Simulation summary

## MgSn(BO3)2 (R-3), Al on Mg's site, in the growth that favours it most
r2SCAN with HSE06 band edges results
formation energy with Fermi level at valence band top (charge +1): -2.95 eV
formation energy with Fermi level at valence band top (charge -1): 7.13 eV

## cubic antiperovskite Ca3GeO, oxygen antisite on the germanium site, in the growth that favours it most
r2SCAN with HSE06 band edges results
remark: further charges may be stable
formation energy with Fermi level at valence band top (charge +2): 3.29 eV
formation energy with Fermi level at valence band top (charge +1): 2.79 eV
formation energy with Fermi level at valence band top (charge 0): 3.03 eV

## orthorhombic Th2O(PO4)2 (Cmce), lithium in an interstitial position, in the growth that favours it most
r2SCAN with HSE06 band edges results
remark: further charges may be stable
formation energy with Fermi level at valence band top (charge +1): -2.58 eV
formation energy with Fermi level at valence band top (charge 0): 3.35 eV

## orthorhombic YPS (Pnma), fluorine replacing sulfur, site 4c at 0.01 0.25 0.32, in the growth that favours it most
r2SCAN with HSE06 band edges results
formation energy with Fermi level at valence band top (charge +1): 0.28 eV
formation energy with Fermi level at valence band top (charge 0): 1.17 eV